Formula & Case & Functional & Remark & Result \\
\hline
clean (111) surface of copper & reaction HfCp2Me2 → HfC11H13* + CH3* (HfCp2Me2 = bis(cyclopentadienyl)dimethylhafnium) at a full inhibitor layer of butanethiol (bound by BuSH → C4H9S* + ½ H2; 6.1 per nm²), less one molecule per cell,, surface cell area 1.48 nm² & optB88-vdW//r2SCAN+rVV10 & not checked against measurements; a surface atom is drawn up, over an unknown barrier; from a constrained structure, not a true saddle; the inhibitors move aside, over an unknown barrier & transition-state energy relative to the separated reactants 4.63 eV; Ea from the adsorbed state 5.43 eV; ΔETS = ETS(with inhibitor) − ETS(without inhibitor), best site on each surface 4.67 eV \\
clean (110) surface of tungsten & reaction [C11H26NSi]* + HfCp(NMe2)3 → NMe2* + [C11H26NSi]Hf(C5H5)(NMe2)2* (HfCp(NMe2)3 = (cyclopentadienyl)tris(dimethylamido)hafnium) at a full inhibitor layer of (dimethylamino)dimethyl(octyl)silane (bound by SiMe2(nOct)(NMe2) → SiC11H26N* + CH3*; 1.3 per nm²), 10 Pa gas pressure, 1.48 nm² cell & transition-state theory on r2SCAN+rVV10 & not checked against measurements; from a constrained structure, not a true saddle; with estimated vibrations & log10 of the forward prefactor in s⁻¹ at 250 °C, with the adsorbed state as the initial state 8.2; lg(k/s⁻¹) for the reaction starting from the adsorbed state, 250 °C -32.7 \\
NiSi(010) (bare, space group Pnma, shortest axis b) & tricarbonyl(trimethylenemethane)ruthenium adsorbed on a full inhibitor layer of butanethiol (bound by BuSH → C4H9S* + H*; 4.4 per nm²), less one molecule per cell,, surface cell area 1.13 nm² & r2SCAN+rVV10 & a better pose may have been missed; the reference layer relaxed to a lower form; the slab has a lower form & shortest oxygen–hydrogen distance, from the molecule to an inhibitor 2.55 Å; height of the precursor Ru atom above the topmost heavy atom of the undisturbed layer 2.2 Å; adsorbate net charge from Bader analysis -0.02 e \\
bare TiN(100) & reaction Ru(tmm)(CO)3 → Ru(tmm)(CO)2* + CO* (Ru(tmm)(CO)3 = tricarbonyl(trimethylenemethane)ruthenium) at a full inhibitor layer of 1,3-dimethylimidazol-2-ylidene (bound by IMe → C5H7N2* + ½ H2; 3.4 per nm²), less one molecule per cell,, 1.78 nm² cell & r2SCAN+rVV10 & not checked against measurements; its electronic state is in doubt & energy change of reaction from isolated reactants to adsorbed products -0.15 eV \\
native oxide of molybdenum, modeled as amorphous MoO3 with 4.1 OH per nm² & bis(ethylcyclopentadienyl)ruthenium adsorbed on a full inhibitor layer of bis(dimethylamino)dimethylsilane (bound by SiMe2(NMe2)2 + H* → SiC4H12N* + C2H7N; 2.0 per nm²), surface cell area 1.46 nm² & optB88-vdW//r2SCAN+rVV10 & not checked against measurements; one patch of a glass that a learned potential made & adsorption energy for molecular (undissociated) adsorption, negative if favorable -1.00 eV \\
amorphous SiO2 functionalized with 4.1 Si-CH3 groups per square nanometer & bis(ethylbenzene)molybdenum adsorbed, surface cell area 1.45 nm² & ωB97M-V//r2SCAN+rVV10 & not checked against measurements; one patch of a glass that a learned potential made; the slab may have a lower form & adsorption energy for molecular (undissociated) adsorption, negative if favorable -0.85 eV \\
a-HfO2 slab with 6.7 surface OH per nm² & reaction O-H* + Hf(NMe2)4 → O-Hf(NMe2)3* + HNMe2 (Hf(NMe2)4 = tetrakis(dimethylamido)hafnium) at a full inhibitor layer of octylphosphonic acid (bound by OctPO3H2 + OH* → PC8H17O3* + H* + H2O; 5.0 per nm²), surface cell area 1.19 nm² & optB88-vdW//r2SCAN+rVV10 & not checked against measurements; from a constrained structure, not a true saddle; one patch of a glass that a learned potential made; the reference layer relaxed to a lower form & transition-state energy relative to the separated reactants 15.53 eV; Ea from the adsorbed state 16.37 eV; ΔETS = ETS(with inhibitor) − ETS(without inhibitor), best site on each surface 17.55 eV \\
clean (110) surface of molybdenum & reaction C3H4F3S* → C3H4F3* + S* at a full inhibitor layer of CF3C2H4SH (bound by CF3C2H4SH → C3H4SF3* + ½ H2; 5.9 per nm²), surface cell area 1.54 nm² & RPBE//r2SCAN+rVV10 & r2SCAN+rVV10 missed its lab check on layers' densities and losses; the products may lie far above their lowest places & reaction energy before product desorption 0.38 eV \\
clean (0001) surface of ruthenium & (cyclopentadienyl)tris(dimethylamido)hafnium adsorbed on a full inhibitor layer of 1-octanethiol (bound by OctSH → C8H17S* + ½ H2; 5.7 per nm²), less one molecule per cell,, surface cell area 1.57 nm² & r2SCAN+rVV10 & the reference layer relaxed to a lower form & shortest hafnium–hydrogen distance, from the molecule to an inhibitor 3.36 Å; height of the precursor Hf atom above the topmost heavy atom of the undisturbed layer 3.9 Å; adsorbate net charge from Bader analysis 0.01 e \\
a-InGaZnO4 slab with 6.9 surface OH per nm² & reaction Hf(MeCp)2Me(OMe) → Hf(MeCp)2(OMe)* + Me* (with one of the surface's OH pulled off it and onto the Hf in the product's settled form, so that the unit has no bond to the surface; Hf(MeCp)2Me(OMe) = methoxo(methyl)bis(methylcyclopentadienyl)hafnium), surface cell area 1.16 nm² & r2SCAN+rVV10 & this method missed its lab check on barriers; one patch of a glass that a learned potential made; the slab has a lower form & Ea from the adsorbed state 0.62 eV; transition-state energy relative to the separated reactants -1.03 eV \\
a-Al2O3 slab with 7.2 surface OH per nm² & reaction C8H11O2Si* + H2 → C8H12O2Si + H* at a full inhibitor layer of trimethoxy(phenyl)silane (bound by SiPh(OMe)3 + H* → SiC8H11O2* + CH4O; 1.8 per nm²), 10 Pa gas pressure, 1.11 nm² cell & transition-state theory on r2SCAN+rVV10 & this method missed its lab check on layers' densities and losses; a higher saddle may lie on the way; one patch of a glass that a learned potential made; the slab has a lower form & kB T² d ln k/dT for the reaction from the adsorbed state at 250 °C 1.99 eV; log10 of the forward prefactor in s⁻¹ at 250 °C, with the adsorbed state as the initial state 10.6; lg(k/s⁻¹) for the reaction starting from the adsorbed state, 250 °C -8.6; log10 of the reaction probability at 250 °C -22.3 \\